Simulation summary

formula; symmetry; functional; result
CuGeP14; P-1, #2; the study of doping limits (r2SCAN, against HSE06's band edges); p-type pinning level E_pin − E_VBM 0.42 eV
AlLa3Te6; Cmc21, #36; the study of doping limits (r2SCAN, against HSE06's band edges); "p-type pinning level E_pin − E_VBM 0.18 eV; EC − EF at the n-type doping limit -0.03 eV"